With r2SCAN, we obtain for barium zinc oxide in No. 63 (remark: doubtful: two programs disagree under PBEsol) a longest Ba bond length in the first coordination shell of 2.786 angstrom.
Calculations on Ag2BaF8Ti in No. 10 (+1.5% biaxial strain parallel to (100)) with r2SCAN (remark: doubtful: two programs disagree under PBEsol) yield a longest Ba bond length in the first coordination shell of 2.776 angstrom.
Calculations on orthorhombic BaSi2 in Pnma (-1% uniaxial strain along [010]) with r2SCAN yield a longest Ba bond length in the first coordination shell of 3.926 angstrom and a mean lateral strain ε_lat of 0.308 %.
With r2SCAN, we obtain for BaO7Te2Zn in No. 40 (P = 2.5 GPa) a longest Ba bond length in the first coordination shell of 2.975 angstrom and a volume strain ε_V of -2.905 %.
With r2SCAN+D3(BJ), we obtain for BaBi2O4 in No. 12 (+2.4% biaxial strain parallel to (100)) a longest Ba bond length in the first coordination shell of 3.001 angstrom and a strain component in the direction normal to (100) of -1.117 %.
Calculations on ordered Ba2Si0.5Ge0.5S2Se2 in No. 6 (-0.75% [010] uniaxial strain) with r2SCAN yield a longest Ba bond length in the first coordination shell of 4.110 angstrom and a mean lateral strain ε_lat of 0.186 %.
With r2SCAN, we obtain for barium metatitanate in No. 38 (+4.5% [010]/[001] shear strain) (remark: doubtful: two programs disagree under PBEsol) a longest Ba bond length in the first coordination shell of 2.965 angstrom.
Calculations on Ba2O5Tl2 in No. 46 (-2.4% biaxial strain parallel to (001)) with r2SCAN yield a longest Ba bond length in the first coordination shell of 2.966 angstrom and a strain component in the direction normal to (001) of 2.609 %.
With HSE06, we obtain for BaAl2SiSe6 in P1 (+2.4% biaxial strain in the (010) plane) a longest Ba bond length in the first coordination shell of 4.119 angstrom and a strain component in the direction normal to (010) of -1.219 %.